tetragonal Al4Ga2RhSr (P4/mmm, no. 123); PBEsol; volume: 19 Å³ per atom
RuI3 (Pmmn), (010) surface; r2SCAN+rVV10; ionization potential: 5.4 eV
tetragonal ZnIn2S4 (indium zinc sulfide) (I-4, no. 82); AMSET (on r2SCAN's bands); mobility of electrons in the photodiode: 160.2 cm²/(V s); mobility of holes in the photodiode: 14.4 cm²/(V s)
cubic Al2Y6BC (Fm-3m, no. 225), (100) surface; r2SCAN; surface energy: 1.1 J/m²
orthorhombic AgCuLi4Sb2 (Pmma, no. 51); r2SCAN+rVV10, with independent particles; film's extinction coefficient k at 365 nm: 2.30; film's refractive index n at 365 nm: 3.23
orthorhombic Ti2GeO6 (Pnnm, no. 58), (310) surface; r2SCAN; surface energy: 0.8 J/m²
trigonal Cd2YLiTe4 (P3m1, no. 156); r2SCAN+rVV10; density: 5.18 g/cm³; cohesive energy: 3.29 eV/atom
orthorhombic In2Y4O9 (Cmc21, no. 36), wavelength: 213, thickness: 1200, diameter: 40, bias: 3, gap: HSE06, bands: semilocal; HSE06, with r2SCAN's spin-orbit correction; theoretical band gap in the photodiode: 3.99 eV
cubic SnRu4Sc3 (Im-3m, no. 229); SCAN; theoretical band gap: 0.0 eV
triclinic ScYTe3Se (P-1, no. 2); r2SCAN; bulk modulus: 40 GPa
tetragonal Mg2YSi2 (P4/mmm, no. 123); r2SCAN; shear modulus: 48 GPa; Young's modulus: 118 GPa
triclinic Al3Ga2SeI9 (P1, no. 1); HSE06; theoretical band gap: 4.0 eV
rhombohedral GeSi2 (R-3, no. 148), temperature: 600, bands: hse06, carriers: electrons, doping: 21; AMSET (r2SCAN's bands fitted to HSE06's, with spin-orbit coupling); rate at which polar phonons scatter electrons in the pure crystal at 600 K: 2.9 per ps
chalcopyrite zinc germanium diphosphide (I-42d, no. 122); r2SCANh; theoretical band gap: 1.9 eV [experiment: band gap = 2.2 eV (chalcopyrite, 298 K)]
YTc2 (Pnma); r2SCAN, harmonic; lowest optical phonon at Γ (negative if imaginary) by r2SCAN: 46 cm⁻¹; highest phonon at Γ without the LO shift by r2SCAN: 264 cm⁻¹; lowest phonon among the waves that double the cell (negative if imaginary) by r2SCAN: -33 cm⁻¹; most imaginary phonon (negative, or 0 if there is none) by r2SCAN: -33 cm⁻¹; top of the phonon spectrum by r2SCAN: 264 cm⁻¹
rhombohedral AgInS2 (silver indium disulfide) (R3m, no. 160), element: Ag; r2SCAN+rVV10, harmonic; lowest optical phonon at Γ (negative if imaginary) by r2SCAN: 15 cm⁻¹; highest phonon at Γ without the LO shift by r2SCAN: 345 cm⁻¹; lowest phonon among the waves that double the cell (negative if imaginary) by r2SCAN: -8 cm⁻¹; most imaginary phonon (negative, or 0 if there is none) by r2SCAN: -12 cm⁻¹; top of the phonon spectrum by r2SCAN: 355 cm⁻¹